{"formula": "Ti4VGe3", "sg": "I4/mcm, #140", "case": "(101) surface, film 11.1 angstroms in thickness", "xc": "r2SCAN meta-GGA", "work function [eV]": 3.85}
{"formula": "CrPO4F", "sg": "C2/c, #15", "case": "substitutional Cl on the O site (Cl_O) (site 1 of 2), 1 in every 16 substituted", "xc": "DFT (PBEsol)", "density of states within about 0.4 eV of the Fermi level [states/eV per atom]": 0.361, "spin polarisation near the Fermi level [%]": 100, "net spin moment of the cell [μB]": 9, "largest spin moment on one atom [μB]": 1.964}
{"formula": "Ti4NiAgAl6", "sg": "Imm2, #44", "case": "neutral O interstitial (O_i), supercell of 24 atoms", "xc": "optB86b-vdW", "density of states within about 0.4 eV of the Fermi level [states/eV per atom]": 0.597}
{"formula": "Pd5Ni2", "sg": "I4/mmm, #139", "case": "(100) surface, film 4.0 angstroms in thickness", "xc": "r2SCAN meta-GGA", "net magnetic moment [μB per atom]": 0.54}